tetragonal LaMn₂Si₂(101) surface [I4/mmm], 3.7 Å thick film
functional: PBEsol
mean nearest-neighbour distance: 2.475 Å
height difference between the highest and lowest nuclei in the film: 2.793 Å
shortest interatomic distance: 2.325 Å

hexagonal molybdenum mononitride [P6₃/mmc], oxygen substitutional on nitrogen, with 25% oxygen
functional: LDA
density of states N(E) averaged over approximately E_F ± 0.4 eV: 0.569 states/eV per atom